{"compound": "(111)-oriented bixbyite Y2O3 with a clean surface", "system": "ligand transfer O* + COF2 → O-COF* + F*, which hands F to a top Y atom (originally bonded to 5 O), A = 1.94 nm² per surface cell", "method": "r2SCAN+rVV10", "remark": "the saddle covers only a later part of the step", "interatomic F-Y distance in the activated complex (bond made by the reaction) [Å]": 3.17, "interatomic C-O distance in the activated complex (bond made by the reaction) [Å]": 1.30, "r(C-F) at the TS, bond broken [Å]": 2.29, "lower-bound estimate of the imaginary harmonic frequency at the transition state [cm^-1]": 85}